{"compound": "shorted metal-ferroelectric-metal structure of Pca2_1 Hf0.5Zr0.5O2(001) with Mo(110) as top and bottom electrodes", "system": "8 cation planes thick, ordered alloy, at +1% biaxial strain, bcc Mo strained to fit the film, abrupt single-domain model, polarization counted from cubic fluorite, planes counted from the interface that the polarization points away from", "method": "r2SCAN+rVV10", "remark": "not checked against measurements", "out-of-plane polar offset Δz(cation–anion) at cation plane 2 [Å]": 0.26, "out-of-plane polar offset Δz(cation–anion) at cation plane 3 [Å]": 0.27, "out-of-plane polar offset Δz(cation–anion) at cation plane 4 [Å]": 0.27, "out-of-plane polar offset Δz(cation–anion) at cation plane 5 [Å]": 0.28, "out-of-plane polar offset Δz(cation–anion) at cation plane 6 [Å]": 0.27, "out-of-plane polar offset Δz(cation–anion) at cation plane 7 [Å]": 0.29}